Calculated properties

| Compound | Space group | Case | Theory | Remark | Result |
|---|---|---|---|---|---|
| HfZrSe4 | C2/m | - | GGA-PBEsol | doubtful: the gap is so narrow that the bands may be crossed or inverted | calculated minimum vertical band gap 0.045 eV |
| TlSe | P63/mmc | (10-10) surface plane, 4.5-Å-thick slab | PBE+D3(BJ) | doubtful | density of states N(E) averaged over approximately EF ± 0.2 eV 0.592 states/eV per atom |